[DFT (r2SCAN)] crystalline AgZr on amorphous HfO2 (remark: a learned potential made the glass; this method failed its lab check): effective metal work function = 3.594 eV
[r²SCAN+rVV10] ScB2(11-20) [P6/mmm]/InGaN2(110) [Pmc21] [wurtzite (10-10)] interface (remark: this method failed a lab check: work of separation): ideal work of separation = 3.32 J m-2
[r²SCAN+rVV10 with HSE06 band edges] CaB2O4(001) [Pbcn] deposited on NdPdBi(110) [F-43m] (remark: 4f levels left out): ΔEv (CaB2O4 relative to NdPdBi) = -4.57 eV, ΔEc (CaB2O4 relative to NdPdBi) = 2.44 eV
[DFT (r2SCAN)] Si(001) covered by PdSi, with segregated As: interface energy = 0.96 J m-2
[r²SCAN+rVV10 with HSE06 band edges] Fm-3m ZrN(100) on Ia-3 In2O3(100) (remark: this method failed a lab check: a barrier's change between two metals on one substrate): φBn = -0.54 eV, φBp = 3.14 eV
[r²SCAN+rVV10] Hf5Al3N(0001) [P63/mcm]/CdS(10-10) [P63mc] interface: minimum atom–atom distance between film and substrate = 2.53 angstrom, interface dipole (ID) = -1.55 eV
[DFT (r2SCAN)] InGaP2(110) covered by Zr3Ir: interface energy = -0.55 J m-2
[r²SCAN+rVV10] NiSb(0001) [P63/mmc]/LaNbO4(22-1) [C2/c] interface: minimum atom–atom distance between film and substrate = 1.83 angstrom, interface dipole (ID) = 0.98 eV
[DFT (r2SCAN)] a-Al2O3/crystalline V3Sc interface (remark: a learned potential made the glass): workfunction of the detached gate metal = 3.468 eV, unrelaxed Wad = 4.010 J m-2
[HSE06 with spin–orbit coupling] SiGe (Ge fraction 0.6875)/Si, coherently strained to (001)-oriented Si0.75Ge0.25: ΔEc (Si relative to Si0.3125Ge0.6875) = -0.401 eV, ΔEv (Si0.3125Ge0.6875 relative to Si) = 0.591 eV, calculated Eg(Si0.3125Ge0.6875) = 0.771 eV, calculated Eg(Si) = 0.961 eV
[r²SCAN+rVV10 with HSE06 band edges] In2Ge2O7(010) [C2/m] contacted by MoSi2(001) [I4/mmm] (remark: this method failed a lab check: a barrier's change between two metals on one substrate): φBn = 0.00 eV, φBp = 3.87 eV
[r²SCAN+rVV10] Ni3Sn4(001) [C2/m]/AlAs(100) [F-43m] interface: minimum atom–atom distance between film and substrate = 2.34 angstrom, interface dipole (ID) = -0.42 eV
[DFT (r2SCAN)] Au on amorphous Al2O3 (remark: a learned potential made the glass): workfunction of the detached gate metal = 5.136 eV, unrelaxed Wad = 0.398 J m-2
[r²SCAN+rVV10 with HSE06 band edges] PbZrO3(011) [Pbam] deposited on MgTe2O5(010) [Pbcn]: ΔEv (PbZrO3 relative to MgTe2O5) = -0.57 eV, ΔEc (PbZrO3 relative to MgTe2O5) = -0.30 eV
[r²SCAN+rVV10 with HSE06 band edges] Ba2ZnBi2(010) [Ibam] contacted by LiTl(110) [Pm-3m] (remark: this method failed a lab check: a barrier's change between two metals on one substrate): φBn = 0.15 eV, φBp = -0.12 eV
[DFT (r2SCAN)] GaN with an a-Ga0.9Al0.1O1.09N0.27 overlayer (remark: a learned potential made the glass): density ρ of the insulating film = 4.904 g/cm³, electronic dielectric constant of the gate insulator = 3.772